{"formula": "W4Ge3Si5", "sg": "Cm", "case": "+2.4% biaxial strain in the (010) plane", "xc": "r2SCAN meta-GGA", "distance from silicon to the furthest atom in its first coordination sphere [Å]": 2.783, "out-of-plane strain normal to (010) [%]": -0.793}
{"formula": "orthorhombic IrCo₂RuSi₄", "sg": "Pmmm, no. 47", "case": "at 10 GPa", "xc": "r2SCAN meta-GGA", "distance from silicon to the furthest atom in its first coordination sphere [Å]": 2.675, "ΔV/V [%]": -3.551}
{"formula": "thortveitite-type Sc₂Si₂O₇", "case": "at 10 GPa", "xc": "HSE06 hybrid DFT", "distance from silicon to the furthest atom in its first coordination sphere [Å]": 1.616, "ΔV/V [%]": -5.225}
{"formula": "orthorhombic PbSi₅", "sg": "Fmm2, no. 42", "case": "-1% uniaxial strain along [100]", "xc": "r2SCAN meta-GGA", "distance from silicon to the furthest atom in its first coordination sphere [Å]": 2.611, "⟨ε⊥⟩ [%]": 0.284}
{"formula": "coesite (SiO₂)", "sg": "C2/c, no. 15", "case": "+0.8% biaxial strain in the (010) plane", "xc": "HSE06 hybrid DFT", "distance from silicon to the furthest atom in its first coordination sphere [Å]": 1.621, "out-of-plane strain normal to (010) [%]": -0.421}
{"formula": "monoclinic Si₂H₄O₂SSe", "sg": "Pc, no. 7", "case": "at 2 GPa", "xc": "HSE06+D3", "distance from silicon to the furthest atom in its first coordination sphere [Å]": 1.471, "ΔV/V [%]": -11.38}
{"formula": "orthorhombic Zr₂TiPt₄Si₄", "sg": "Immm, no. 71", "case": "-1.2% uniaxial strain along [010]", "xc": "r2SCAN meta-GGA", "distance from silicon to the furthest atom in its first coordination sphere [Å]": 3.008, "⟨ε⊥⟩ [%]": 0.355}
{"formula": "triclinic Y₆PbGe₃Si₄", "sg": "P1, no. 1", "xc": "r2SCAN meta-GGA", "distance from silicon to the furthest atom in its first coordination sphere [Å]": 2.437}